Q: What does PET-OMat-S (machine-learned potential) give for Rb3TlCl4 (space group I4/mmm)?
A: The single-crystal elastic constant C44 is 5.18 GPa, the Hill-averaged Poisson ratio is 0.283, the polycrystalline longitudinal elastic wave velocity v_l is 2.734 km s⁻¹, the isotropic aggregate V_S is 1.504 km s⁻¹ and the Debye temperature Θ_D from the average sound velocity is 150.1 K.